Simulation summary

hybrid DFT (HSE06) run on c-In2O3, P_O, charge +2, spin 1/2, about C1 symmetry, nucleus: In with 4 O at 2.07 to 2.17 Å and 1 P at 2.36 Å, 2.36 Å from the atom with the most spin (remark: this charge is never the stable one; the isotropic part lacks core polarization) finished: A(¹¹⁵In) principal value (smallest in magnitude) = -86.8 MHz, intermediate-magnitude principal value of the ¹¹⁵In hyperfine tensor = -97.8 MHz, ¹¹⁵In hyperfine A-tensor eigenvalue with the largest absolute value = -105 MHz
hybrid DFT (HSE06) run on zinc-blende InP in F-43m, C on P's site next to Cd on In's site, charge -1, spin 1/2, about C3v symmetry, nucleus: In with 4 P at 2.55 to 2.57 Å, 6.57 Å from the atom with the most spin, mean of 3 alike (remark: the isotropic part lacks core polarization) finished: A(¹¹⁵In) principal value (smallest in magnitude) = 6.18 MHz, intermediate-magnitude principal value of the ¹¹⁵In hyperfine tensor = 6.58 MHz, ¹¹⁵In hyperfine A-tensor eigenvalue with the largest absolute value = 16.4 MHz